Calculated properties

Crystal & Space group & System & Theory & Coherence fraction κC/κL at 300 K (MLIP, BTE) [%] & Fraction of the scattering of heat-carrying phonons arising from four-phonon (4ph) processes at 300 K in a Boltzmann transport calculation with a machine learning interatomic potential (MLIP) [%] & Phonon mean free path at which the normalized cumulative κL reaches 0.5 (BTE with an MLFF, T = 300 K) [nm] & aa component of the lattice thermal conductivity tensor at 300 K (phonon Boltzmann equation, ML interatomic potential) [W/mK] & b-axis lattice thermal conductivity at 300 K (machine-learned interatomic potential, phonon BTE) [W/mK] & Lattice contribution to the c-axis thermal conductivity at 300 K from Boltzmann transport theory with a machine learning potential (MLP) [W/mK] & measured \\
\hline
Ca-Mg-Pb compound CaMg5Pb3 & Imm2, orthorhombic & temperature: 300 & Boltzmann equation in PET-MAD, on a structure that the potential relaxed and DFT didn't & 6.95 & 8.7 & 38.6 & 3.03 & 2.01 & 2.41 & - \\
RbAlGe2O6 & I4_1/a, tetragonal & temperature: 300 & Boltzmann equation in PET-MAD, on a structure that the potential relaxed and DFT didn't & 64.04 & 16.3 & 2.3 & 0.92 & 0.92 & 1.01 & - \\
Sr3Nb3Mo4S14F3 & P-6 & temperature: 300 & Boltzmann equation in PET-MAD, on a structure that the potential relaxed and DFT didn't & 9.35 & 18.2 & 16.3 & 4.02 & 4.02 & 0.46 & - \\
lithium copper tantalum sulfide (Li2CuTaS4) & P-42m, tetragonal & temperature: 300 & Boltzmann equation in PET-MAD, on a structure that the potential relaxed and DFT didn't & 2.22 & 18.4 & 50.9 & 2.37 & 2.37 & 8.56 & - \\
magnesium zinc arsenide (MgZn2As2) & P4_2/nmc, tetragonal & temperature: 300 & Boltzmann equation in PET-MAD, on a structure that the potential relaxed and DFT didn't & 35.08 & 17.2 & 12.8 & 0.98 & 0.98 & 0.85 & - \\
copper cadmium gallium telluride (CuCd2GaTe4) & I-42m, tetragonal & temperature: 300 & Boltzmann equation in PET-MAD, on a structure that the potential relaxed and DFT didn't & 1.85 & 18.4 & 112.7 & 5.03 & 5.03 & 4.55 & - \\
BaSrAlTaO6 & F-43m, cubic & temperature: 300 & Boltzmann equation in PET-MAD, on a structure that the potential relaxed and DFT didn't & 5.03 & 4.9 & 24.5 & 7.85 & 7.85 & 7.85 & - \\
zinc arsenide (Zn3As2) & P-42_1m, tetragonal & temperature: 300 & Boltzmann equation in PET-MAD, on a structure that the potential relaxed and DFT didn't & 15.59 & 10.5 & 22.3 & 1.49 & 1.49 & 1.71 & Zn3As2 (phase not stated): thermal conductivity = 2.2 W/(m K) (300 K) \\
Cs6K4Zn4Sn4Te17 & R3m, rhombohedral & temperature: 300 & Boltzmann equation in PET-MAD, on a structure that the potential relaxed and DFT didn't & 64.00 & 12.0 & 8.3 & 0.19 & 0.19 & 0.18 & - \\
strontium calcium cobalt nitride (SrCaCo2N2) & Pmma, orthorhombic & temperature: 300 & Boltzmann equation in PET-OMat, on a structure that the potential relaxed and DFT didn't & 1.62 & 12.4 & 23.8 & 5.81 & 45.96 & 4.16 & - \\
BaSr4Co2N4 & P4/ncc & temperature: 300 & Boltzmann equation in PET-OMat, on a structure that the potential relaxed and DFT didn't & 12.43 & 14.3 & 37.5 & 2.27 & 2.27 & 2.22 & - \\
Ca3HfSi2O9 & P2_1/c, monoclinic & temperature: 300 & Boltzmann equation in PET-MAD, on a structure that the potential relaxed and DFT didn't & 34.50 & 9.1 & 15.8 & 2.41 & 1.61 & 1.87 & - \\
Ni2GeO4 & Fd-3m, cubic & temperature: 300 & Boltzmann equation in PET-OMat, on a structure that the potential relaxed and DFT didn't & 1.78 & 2.9 & 124.1 & 28.69 & 28.69 & 28.69 & - \\
magnesium platinum oxide (Mg2Pt3O8) & P4_332, cubic & temperature: 300 & Boltzmann equation in PET-MAD, on a structure that the potential relaxed and DFT didn't & 1.67 & 2.7 & 247.9 & 17.78 & 17.78 & 17.78 & - \\
sodium niobium oxide (NaNbO2) & P6_3/mmc, hexagonal & temperature: 300 & Boltzmann equation in PET-MAD, on a structure that the potential relaxed and DFT didn't & 0.64 & 8.6 & 42.3 & 38.04 & 38.04 & 7.71 & - \\
Al3AsS3 & Cm, monoclinic & temperature: 300 & Boltzmann equation in PET-MAD, on a structure that the potential relaxed and DFT didn't & 0.30 & 9.9 & 111.6 & 18.00 & 25.31 & 12.99 & - \\